DFT results

4H-silicon carbide, B substitutional on C complexed with O in an interstitial position (B_C–O_i), 4H polytype, charge 0, spin 1/2, on the hexagonal site of C, about Cs symmetry, nucleus: B with 1 O at 1.40 Å and 3 Si at 1.89 to 2.09 Å, part of the defect and with the most spin
functional: DFT-HSE06
remark: this charge is never the stable one; in a test radical the isotropic part was over 25% off the all-electron value
principal ¹¹B hyperfine value (smallest in size): -3.43 MHz
principal ¹¹B hyperfine value (middle in size): -4.73 MHz
principal ¹¹B hyperfine value (largest in size): 86.0 MHz
core-polarization part of the isotropic ¹¹B hyperfine coupling: -38.9 MHz

BN (boron nitride) (space group F-43m), B vacancy (VB), charge 0, spin 3/2, about Td symmetry, nucleus: B with 4 N at 1.56 Å, 3.85 Å from the atom with the most spin, mean of 12 alike
functional: DFT-HSE06
remark: in a test radical the isotropic part was over 25% off the all-electron value
principal ¹¹B hyperfine value (smallest in size): 0.10 MHz
principal ¹¹B hyperfine value (middle in size): 0.16 MHz
principal ¹¹B hyperfine value (largest in size): 1.00 MHz
core-polarization part of the isotropic ¹¹B hyperfine coupling: -0.12 MHz

C (carbon) (space group Fd-3m), B–vacancy pair (BC–VC), charge 0, spin 1/2, about Cs symmetry, nucleus: B with 3 C at 1.55 Å, part of the defect, 2.69 Å from the atom with the most spin
functional: DFT-HSE06
remark: may be spin-contaminated; in a test radical the isotropic part was over 25% off the all-electron value
principal ¹¹B hyperfine value (smallest in size): -2.44 MHz
principal ¹¹B hyperfine value (middle in size): -3.59 MHz
principal ¹¹B hyperfine value (largest in size): -5.38 MHz
core-polarization part of the isotropic ¹¹B hyperfine coupling: 1.40 MHz

diamond cubic Si (space group Fd-3m), Au on Si's site next to B on Si's site, charge 0, spin 1, about C1 symmetry, nucleus: B with 3 Si at 2.05 to 2.06 Å and 1 Au at 2.27 Å, part of the defect and with the most spin
functional: DFT-HSE06
remark: the ground state is unsure; in a test radical the isotropic part was over 25% off the all-electron value
principal ¹¹B hyperfine value (smallest in size): 1.50 MHz
principal ¹¹B hyperfine value (middle in size): 4.02 MHz
principal ¹¹B hyperfine value (largest in size): 30.1 MHz
core-polarization part of the isotropic ¹¹B hyperfine coupling: -13.8 MHz

wurtzite GaN (space group P63mc), B on Ga's site next to B on Ga's site, charge +1, spin 1/2, about C1 symmetry, nucleus: B with 4 N at 1.60 to 1.66 Å, part of the defect, 1.6 Å from the atom with the most spin
functional: DFT-HSE06
remark: in a test radical the isotropic part was over 25% off the all-electron value
principal ¹¹B hyperfine value (smallest in size): -17.2 MHz
principal ¹¹B hyperfine value (middle in size): -25.0 MHz
principal ¹¹B hyperfine value (largest in size): -26.1 MHz
core-polarization part of the isotropic ¹¹B hyperfine coupling: 2.19 MHz

wurtzite aluminum nitride, B substitutional on Al (BAl), charge +1, spin 1/2, about Cs symmetry, nucleus: B with 3 N at 1.53 Å, part of the defect, 2.7 Å from the atom with the most spin
functional: DFT-HSE06
remark: in a test radical the isotropic part was over 25% off the all-electron value
principal ¹¹B hyperfine value (smallest in size): -1.06 MHz
principal ¹¹B hyperfine value (middle in size): -1.08 MHz
principal ¹¹B hyperfine value (largest in size): 1.20 MHz
core-polarization part of the isotropic ¹¹B hyperfine coupling: 0.92 MHz

alpha-quartz silica (space group P3_221), B substitutional on Si complexed with a P substitutional on Si (BSi–PSi), charge +1, spin 1/2, about C1 symmetry, nucleus: B with 4 O at 1.39 to 1.51 Å, part of the defect, 1.47 Å from the atom with the most spin
functional: DFT-HSE06
remark: in a test radical the isotropic part was over 25% off the all-electron value
principal ¹¹B hyperfine value (smallest in size): -16.1 MHz
principal ¹¹B hyperfine value (middle in size): -16.9 MHz
principal ¹¹B hyperfine value (largest in size): -23.9 MHz
core-polarization part of the isotropic ¹¹B hyperfine coupling: 1.96 MHz